compound, system, method, remark, shortest adsorbate–surface C–Hf distance [angstrom], shortest adsorbate–surface H–Hf distance [angstrom], shortest adsorbate–surface Al–O distance [angstrom], largest change in Al-H bond length on adsorption [angstrom], largest change in Al-C bond length on adsorption [angstrom], largest change in C-H bond length on adsorption [angstrom]
"AlHMe2 adsorbed on hydroxylated monoclinic HfO2(-111), with 2.3 terminal OH and 2.3 bridging OH per nm²", "adsorbed without dissociation, 0.76/nm²", r2SCAN+rVV10, a bond of the surface opens, 2.60, 2.01, 1.86, 0.191, 0.109, 0.010